- Gd2CuO4 (I4/mmm), (100) face, slab thickness = 7.7 Å: PBEsol density of states within about 0.2 eV of the Fermi level 0.409 states/eV per atom, spin polarisation near the Fermi level 17.02 %, largest spin moment on one atom 6.760 μB
- K3WS4 (I-43m), (001) face, slab thickness = 7.6 Å: PBEsol (remark: doubtful) density of states within about 0.2 eV of the Fermi level 0.673 states/eV per atom
- Sc2ZrAl5 (I4/mmm), (100) surface, 10.2 Å film: r2SCAN+D3(BJ)-ATM+SOC density of states within about 0.2 eV of the Fermi level 0.481 states/eV per atom
- natisite-type Na2TiGeO5, antimony substituting for germanium, 1-in-4 replacement: r²SCAN (remark: doubtful) substitution energy 3.17 eV